Calculated properties

According to r²SCAN, ScMgB [Cmcm, orthorhombic] has a ρ_calc of 2.65 g/cm^3, an E_compound − E_competing phases of 73 meV per atom, an atomisation energy per atom of 4.37 eV/atom and a total density of states (TDOS) at E_F of 0.51 per eV per atom.
According to r²SCAN, perovskite NaSbO3 [Pnma] has a ρ_calc of 5.67 g/cm^3, an E_compound − E_competing phases of 49 meV per atom and an atomisation energy per atom of 4.17 eV/atom. Measurements on NaSbO3 (brizziite, R-3) find a density of 4.95 g/cm³ (calculated from X-ray cell).